gaseous SiMe3Br, name: bromotrimethylsilane by B2GP-PLYP-D3(BJ)//ωB97X-D3(BJ) (remark: not checked against measurements; the ion is at best metastable) => adiabatic electron affinity (optimised anion fragmented but still loosely held together) -0.63 eV, E(neutral) − E(anion) at the optimised anion geometry (weakly bound fragments) 3.41 eV
gaseous Cr, name: chromium atom by ωB97M-V//ωB97X-D3(BJ) (remark: not checked against measurements) => AEA 0.56 eV
gaseous SeHEt, name: ethylhydridoselenium by B2GP-PLYP-D3(BJ)//ωB97X-D3(BJ) (remark: not checked against measurements; the ion is at best metastable) => adiabatic electron affinity (optimised anion fragmented but still loosely held together) -0.35 eV, E(neutral) − E(anion) at the optimised anion geometry (weakly bound fragments) 2.20 eV
gaseous GeMe3(OAc), name: (acetato)trimethylgermane by PBE0-D3(BJ)//ωB97X-D3(BJ) (remark: not checked against measurements; the ion is at best metastable) => adiabatic electron affinity (optimised anion fragmented but still loosely held together) -0.67 eV, E(neutral) − E(anion) at the optimised anion geometry (weakly bound fragments) 2.89 eV
gaseous TiS, name: titanium monosulfide by ωB97M-V//ωB97X-D3(BJ) (remark: not checked against measurements; spin-contaminated) => AEA 1.46 eV, anion VDE 1.50 eV
gaseous Ni(CO)2(NMe3), name: dicarbonyl(trimethylamine)nickel by r2SCAN-D4//ωB97X-D3(BJ) (remark: not checked against measurements; the double hybrid and the other functionals disagree; more diffuse functions might bind the anion more; the ion is at best metastable; a dipole-bound anion wouldn't show in this basis) => AEA 0.21 eV
gaseous SbFCl, name: chlorofluoroantimony by B2GP-PLYP-D3(BJ)//ωB97X-D3(BJ) (remark: not checked against measurements; a ground state's spin is unsure) => AEA 1.59 eV, anion VDE 1.69 eV
gaseous SiHMeCl2, name: dichloro(methyl)silane by ωB97M-V//ωB97X-D3(BJ) (remark: the ion is at best metastable) => AEA 0.00 eV
gaseous ZnCpMe, name: (cyclopentadienyl)(methyl)zinc by ωB97M-V//ωB97X-D3(BJ) (remark: not checked against measurements; the ion is at best metastable) => adiabatic electron affinity including structural rearrangement of the anion -0.25 eV, VDE (rearranged anion) 0.87 eV
gaseous AlMe2(OiPr), name: isopropoxodimethylaluminium (DMAI) by CCSD(T)//ωB97X-D3(BJ) (remark: not checked against measurements; the ion is at best metastable) => AEA -0.02 eV, anion VDE 0.76 eV
gaseous WHF, name: fluorohydridotungsten by r2SCAN-D4//ωB97X-D3(BJ) (remark: not checked against measurements; a ground state's spin is unsure) => AEA 0.94 eV, anion VDE 1.10 eV
gaseous SnMe3(SiMe3), name: trimethyl(trimethylsilyl)tin by PBE0-D3(BJ)//ωB97X-D3(BJ) (remark: not checked against measurements; the ion is at best metastable) => AEA -0.55 eV, anion VDE 0.58 eV
gaseous Ni(iPr-amd), name: (N,N'-diisopropylacetamidinato)nickel by ωB97M-V//ωB97X-D3(BJ) (remark: not checked against measurements; spin-contaminated; lacks the spin-orbit correction) => adiabatic electron affinity including structural rearrangement of the anion 0.44 eV
gaseous BOF, name: fluorooxoboron by B2GP-PLYP-D3(BJ)//ωB97X-D3(BJ) (remark: not checked against measurements; the ion is at best metastable) => AEA -0.12 eV, anion VDE 1.11 eV
gaseous Al(Me-amd), name: (N,N'-dimethylacetamidinato)aluminium by B2GP-PLYP-D3(BJ)//ωB97X-D3(BJ) (remark: not checked against measurements; the ion is at best metastable; a dipole-bound anion wouldn't show in this basis) => AEA -0.39 eV
gaseous SiFCl2I, name: dichlorofluoroiodosilane by CCSD(T)//ωB97X-D3(BJ) (remark: not checked against measurements) => AEA 1.02 eV, anion VDE 2.63 eV
gaseous GaMe(OH2), name: aqua(methyl)gallium by r2SCAN-D4//ωB97X-D3(BJ) (remark: not checked against measurements; more diffuse functions might bind the anion more; the ion is at best metastable; a dipole-bound anion wouldn't show in this basis) => adiabatic electron affinity (optimised anion fragmented but still loosely held together) 0.19 eV
gaseous TaEtCl3, name: trichloro(ethyl)tantalum by ωB97M-V//ωB97X-D3(BJ) (remark: not checked against measurements; a ground state's spin is unsure) => AEA 1.44 eV, anion VDE 1.83 eV
gaseous GaH2(C2H4), name: (ethylene)dihydridogallium by ωB97M-V//ωB97X-D3(BJ) (remark: not checked against measurements) => AEA 1.25 eV
gaseous TeCl2, name: tellurium dichloride by CCSD(T)//ωB97X-D3(BJ) => AEA 2.62 eV
gaseous SiF3(OiPr), name: trifluoro(isopropoxy)silane by ωB97M-V//ωB97X-D3(BJ) (remark: not checked against measurements; the ion is at best metastable; a dipole-bound anion wouldn't show in this basis) => AEA -0.72 eV
gaseous Mo(O)H, name: hydridooxomolybdenum by B2GP-PLYP-D3(BJ)//ωB97X-D3(BJ) (remark: not checked against measurements; a ground state's spin is unsure) => AEA 1.08 eV, anion VDE 1.17 eV
gaseous AlHMeCl, name: chlorohydrido(methyl)aluminium by B2GP-PLYP-D3(BJ)//ωB97X-D3(BJ) (remark: not checked against measurements) => AEA 0.39 eV, anion VDE 1.32 eV
gaseous SiHFClBr, name: bromochlorofluorosilane by B2GP-PLYP-D3(BJ)//ωB97X-D3(BJ) (remark: not checked against measurements) => AEA 0.46 eV, anion VDE 2.62 eV